r²SCAN predicts that Cu2ZnSnO4 (P-1) (P-1 order) has a formation energy from the elements of -1.29 eV per atom.
LDA gives tetragonal Al1 Cu5 Zn2 (I4/mmm, No. 139) a formation energy from the elements of -0.15 eV per atom.
WC gives trigonal Ca1 O6 Se1 Si1 (P312, No. 149) (remark: doubtful: it includes the strain energy of another functional's geometry) a formation energy from the elements of -2.00 eV per atom.
PET-OMat-S (machine-learned potential) gives monoclinic Co3 Ni1 Pt2 (C2/m, No. 12) a formation energy from the elements of -0.03 eV per atom.
SevenNet-0 (machine-learned potential) gives tetragonal Cu2 Pt1 Sc1 (P4/mmm, No. 123) (remark: doubtful: it relaxed to a cell whose proportions differ from the given one's by over 8%) a formation energy from the elements of -0.55 eV per atom.
OFR2 gives Pd7Ge (Fm-3m) a formation energy from the elements of -0.19 eV per atom.
PET-OMat-S (machine-learned potential) predicts that tetragonal Ni1 Pt2 W3 (P4/mmm, No. 123) has a formation energy from the elements of -0.10 eV per atom.
PBEsol gives Au6InGe (I4/mmm) a formation energy from the elements of -0.06 eV per atom.
PBEsol+D3(BJ) predicts that tetragonal F8 K2 La1 Lu1 (P4/mmm, No. 123) (remark: doubtful: it includes the strain energy of another functional's geometry) has a formation energy from the elements of -3.96 eV per atom.
r²SCAN predicts that orthorhombic Ag1 Al8 Ir2 Ni2 Pt3 (Amm2, No. 38) has a formation energy from the elements of -0.78 eV per atom.
revTPSS gives Zn6Se5Te (P-3m1) (remark: doubtful: it includes the strain energy of another functional's geometry) a formation energy from the elements of -0.37 eV per atom.
vdW-DF2 gives NbSn2S6 (P-31m) a formation energy from the elements of -0.65 eV per atom.
HSE06 gives rhombohedral Ba1 Ca3 Cu2 Pt6 (R3m, No. 160) a formation energy from the elements of -0.82 eV per atom.
PBEsol gives tetragonal Co1 Cu1 Ti2 (P4/mmm, No. 123) a formation energy from the elements of -0.23 eV per atom.
PET-MAD-S 1.6 (machine-learned potential) gives rhombohedral C3 Ge4 Nb1 Si6 (R3m, No. 160) a formation energy from the elements of 0.28 eV per atom.
MS0 gives tetragonal Al2 Ge1 Ni2 Ta1 (I4/mmm, No. 139) (remark: doubtful: it includes the strain energy of another functional's geometry) a formation energy from the elements of -0.44 eV per atom.
PET-MAD-S 1.6 (machine-learned potential) gives La8Ga6AlTl (Fmm2) a formation energy from the elements of -0.63 eV per atom.
PET-OMat-S (machine-learned potential) predicts that hexagonal B2 Ru3 Y1 (P6/mmm, No. 191) has a formation energy from the elements of -0.45 eV per atom.
RPA@r2SCAN gives hexagonal Cd1 K2 (P6/mmm, No. 191) a formation energy from the elements of 0.13 eV per atom.
r²SCAN predicts that tetragonal Lu1 Sb1 Y1 (P4/nmm, No. 129) has a formation energy from the elements of -0.95 eV per atom.
HSE06 gives trigonal Ca1 O2 Sr1 (P3̄m1, No. 164) (P3̄m1-ordered, unlike-pair fraction 38%) a formation energy from the elements of -2.74 eV per atom.
BLYP gives orthorhombic Se5 Sr2 Tl2 (Ima2, No. 46) (remark: doubtful: it includes the strain energy of another functional's geometry) a formation energy from the elements of -0.93 eV per atom.
vdW-DF2 gives trigonal In1 Sb4 Se7 (P3̄m1, No. 164) (remark: doubtful: it includes the strain energy of another functional's geometry) a formation energy from the elements of -0.17 eV per atom.
r²SCAN predicts that rhombohedral Bi2 Li1 O6 Os1 (R3, No. 146) (remark: doubtful: it includes the strain energy of another functional's geometry) has a formation energy from the elements of -1.39 eV per atom.
PBEsol predicts that SnGe2SeTe2 (Cm) has a formation energy from the elements of -0.20 eV per atom.
PET-OMat-S+D3(BJ) (machine-learned potential) gives monoclinic In1 La1 N8 Sc6 (C2/m, No. 12) a formation energy from the elements of -1.65 eV per atom.
rVV10 gives C2H6Hg (P21/c) a formation energy from the elements of -0.05 eV per atom.
r2SCAN+D3(BJ) predicts that monoclinic C₁₆H₂₈N₂O₂Zn (C2, No. 5) (remark: doubtful: the cell isn't fully relaxed) has a formation energy from the elements of -0.25 eV per atom.
vdW-DF-cx predicts that tetragonal Al4 As1 Au3 Ba2 (P4̄m2, No. 115) has a formation energy from the elements of -0.63 eV per atom.
rev-vdW-DF2 gives AlSe2 (P63/mmc) a formation energy from the elements of -0.46 eV per atom.
SCAN predicts that rhombohedral Pd6 Te1 (R3̄m, No. 166) (remark: doubtful: it includes the strain energy of another functional's geometry) has a formation energy from the elements of -0.17 eV per atom.
RPA@r2SCAN predicts that TaNbN (P4/nmm) has a formation energy from the elements of -0.76 eV per atom.